DFT results

crystal & symmetry & method & lowest zone-centre optic mode frequency (negative when imaginary) [cm⁻¹] \\
\hline
Ta2Ti3Mn & R-3m & HSEsol & 135.3 \\